At the r2SCAN level, Ta substituting for Hf near the a-HfO2/a-SiO2 interface (at a depth of 0.1 Å in amorphous HfO2 from interface 2, 7-fold coordinated by O) (remark: one site in one model; a metastable level in HSE06; includes a wider rearrangement of the stack; the same calculation in HSE06 missed its lab check) shows a (0/-1) charge transition level above the VBM of amorphous HfO2 of 3.20 eV.
According to r2SCAN+rVV10, wurtzite GaN with Ca on 33.3% of the cation sites and Nb on 16.7% of the cation sites (stress-free, one quasi-random Ga24Ca16Nb8N48 cell, lowest unconstrained path found for polarization reversal in 48 formula units) (remark: not checked against measurements) has a polarization switching barrier of 34.8 meV per formula unit.
At the r2SCAN on HSE06 geometries level, Ca on Al's site next to Hf on Al's site in alpha-Al2O3 (R-3c) (charge +1, spin 1/2, about C1 symmetry, nucleus: O with 4 Al at 1.87 to 2.18 Å and 1 O at 2.12 Å, with the most spin) (remark: in a test radical the isotropic part was over 25% off the all-electron value) shows an a_iso(¹⁷O) of -78.6 MHz and an electron–nuclear dipolar coupling constant T for ¹⁷O (A∥ = A_iso + 2T) of -73.2 MHz.
According to PBEsol on HSE06 geometries, an O vacancy with added 2 H (charge 0; at the interface; nearest its centre are Si at 1.2 Å, H at 1.5 Å and O at 1.5 Å) in a stack of HfO2 on Si(001) (remark: atoms' shifts narrowly missed their lab check; one small model of the interface) has an initial-state Hf 4f binding energy shift due to the defect, for a single atom 3.5 Å from the defect centre of 0.28 eV, an initial-state O 1s binding energy shift due to the defect, for a single atom 3.6 Å from the defect centre of -0.02 eV, an initial-state O 1s binding energy shift due to the defect, for a single atom 3.9 Å from the defect centre of 0.03 eV, a defect-induced Si 2p core-level binding energy shift (initial-state approximation, mean of 2 atoms at 3.9 Å from the defect centre) of 0.06 eV, an initial-state O 1s binding energy shift due to the defect, for a single atom 4.0 Å from the defect centre of 0.02 eV and a defect-induced Si 2p core-level binding energy shift (initial-state approximation, mean of 2 atoms at 4.6 Å from the defect centre) of -0.07 eV.
At the PBEsol level, ZnSe (F-43m, No. 216) (shear plane (111), shear direction [11-2], remaining stresses zero) (remark: the same calculation in r2SCAN missed its lab check; another distortion may set in much earlier) shows an ideal shear strength (first maximum of the true stress) of 4.39 GPa.
At the r2SCAN+rVV10 level, a cluster of 2 Ir atoms on the 2×1-reconstructed Si(100) surface with one Cl adsorbed on each dimer atom (putative ground state, reactive adsorption included) (remark: this method missed its lab check; an atom lies within the surface; the lowest form lies wholly beneath the top layer; it reacts with the surface, and a lower structure may well be missing) shows an Eb/n relative to isolated adatoms (positive = attractive) of 0.75 eV and an E_f/atom, referenced to the bulk metal of 0.90 eV.
At the RPBE//r2SCAN+rVV10 level, the etch step PF3(g) → F (on 1 Ge) + PF2 (on 1 O) (PF3 breaking its P-F bond) on bare rutile GeO2(110) (1.07 nm² cell) (remark: not checked against measurements; sensitive to the slab's thickness) shows a pre-reaction adsorption energy (negative = favorable) of 0.23 eV and a product energy relative to the separated reactants of -0.34 eV.
According to ωB97M-V/SMD//B3LYP-D4, the aqueous oxidation of the Si-Ge bond of Si(OH)2-Ge on an edge of a ten-atom cage cut from silicon and capped with H, as on a (100) face, with Si elsewhere (a cluster model of SiGe) by HO2⁻ (3 more waters included explicitly, 1 mol dm⁻³ etchant, oxidation proceeds stepwise) (remark: this method missed its lab check) has an electronic energy of the reactant complex relative to the isolated reactants of -91.0 kJ mol⁻¹, an electronic energy of TS1 (Si–O bond formation) relative to the isolated reactants of -50.0 kJ mol⁻¹, a ΔE_elec of the intermediate (adduct) vs. separated reactants of -86.0 kJ mol⁻¹, a ZPE-uncorrected electronic energy of TS2 relative to separated reactants, Ge-O forming, Si-Ge and O-O breaking plus H transfer of -60.4 kJ mol⁻¹ and a relative electronic energy of the product complex (separated reactants set to zero) of -528.6 kJ mol⁻¹.
According to r2SCAN+rVV10, a substrate-free ZrO2 film 6 cation layers thick, cut parallel to the (001) plane of the antipolar Pbca crystal (indexed with a = 10.1 Å, b = 5.3 Å, c = 5.1 Å, 2 × (O → 2 F) per 53 Å² surface cell on each side) (remark: not checked against measurements) has a cation sublattice layer spacing L1–L2 (L1 at the surface, both faces averaged) of 2.476 Å, a cation sublattice layer spacing L2–L3 (L1 at the surface, both faces averaged) of 2.538 Å and a cation sublattice layer spacing L3–L4 (L1 at the surface, both faces averaged) of 2.534 Å.
According to HSE06 + one-dimensional multiphonon theory, the point defect Pd_Ga in ZB GaAs (net magnetization 2 μB (q = -1), 1 μB (q = -2)) (remark: the spin is unsure; from an extrapolated curve; such values missed their lab check badly, and real capture can be far faster) has a direct multiphonon electron capture cross-section at 300 K, charge state -1 of 5.8e-17 cm², a direct multiphonon electron capture cross-section at 150 K, charge state -1 of 2.9e-17 cm², a direct multiphonon electron capture cross-section at 450 K, charge state -1 of 6.9e-17 cm², an electron capture coefficient Cn at 300 K by direct multiphonon capture, initial charge state -1 of 2.8e-09 cm³/s and an activation energy of the electron capture cross-section near 300 K, charge state -1 of 0.02 eV.
At the r2SCAN with a full core hole level, an O atom (of a hydroxyl; neighbours In at 2.23 Å (which has 6 O), In at 2.24 Å (6 O), Zn at 2.34 Å (6 O); H at 0.974 Å; 0.97 Å from the defect) at interstitial H (charge +1; as a hydroxyl; nearest metals In at 2.4 Å, Zn at 2.5 Å, Zn at 2.6 Å, In at 2.6 Å and In at 2.6 Å) in non-crystalline In–Ga–Zn oxide with [In]:[Ga]:[Zn] = 3:1:1 (remark: such values missed their lab check; a learned potential made the glass) shows an O K-edge NEXAFS onset shift referenced to the same atom without the defect of 1.74 eV and an O K-edge XANES centroid shift (same atom, with defect minus without) of 0.85 eV.
According to LDA, the polar orthorhombic Pca21 phase of ZrO2 with sulfur on 6.25% of the anion sites (stress-free Zr32O60S4 supercell, lowest-barrier unconstrained polarization reversal pathway found in 32 f.u.) (remark: not checked against measurements) has a polarization switching barrier of 25.2 meV per formula unit.
According to HSE06, C on Si's site next to Ge on Si's site in β-Si3N4 (P63/m) (charge +1, spin 1/2, about C1 symmetry, nucleus: N with 3 Si at 1.74 to 1.75 Å, 2.79 Å from the atom with the most spin) has a ¹⁴N A-tensor eigenvalue of smallest magnitude of 2.35 MHz, an intermediate-magnitude principal value of the ¹⁴N hyperfine tensor of 2.36 MHz, a largest-magnitude principal value of the ¹⁴N hyperfine tensor of 13.3 MHz and a core contribution to A_iso(¹⁴N) of -3.44 MHz.
According to r2SCAN ΔSCF on r2SCAN+rVV10 geometries, an N atom (bonded to 2 H and C, and to Hf of the surface; donating an H bond to O) of intact adsorbed aniline on hydroxylated monoclinic HfO2 (001) facet with 7.6 μ-OH groups per nm² (coverage 0.95 × 10¹⁴ cm⁻²) (remark: its lab check passed, but had no case like this) has a N 1s core-level binding energy (CLBE, from the surface's pre-adsorption vacuum level, aligned to one measured peak) of 404.96 eV.
According to r2SCAN+rVV10, a bilayer of HfSSe (S-Hf-Se from the bottom) on HfSSe (Se-Hf-S from the bottom) sliding from AcB CbA to AcB AcB stacking (site letters run upward through the stack, cations lowercase and anions uppercase) (remark: not checked against measurements) has a cell parameter a (kept at the isolated-layer value) of 3.687 Å, an absolute vacuum-level offset across a lone HfSSe layer on this lattice of 0.055 V, an interlayer binding energy (in AcB AcB stacking) of 17.01 meV/Å², a sliding barrier (out of AcB AcB stacking) of 24.45 meV per unit cell, a sliding barrier per area (out of AcB AcB stacking) of 2.077 meV/Å² and a sliding barrier (out of AcB CbA stacking) of 4.79 meV per unit cell.
At the DD-PBE0 on HSE06 geometries level, Zn_In–N_O in c-In2O3 (charge +3, spin 1/2, on the In site with 6 O at a mean 2.19 Å, about C1 symmetry, nucleus: In with 5 O at 2.07 to 2.17 Å, 3.69 Å from the atom with the most spin) (remark: the sign means little, as η is near 1) shows a NQCC of ¹¹⁵In of -192 MHz.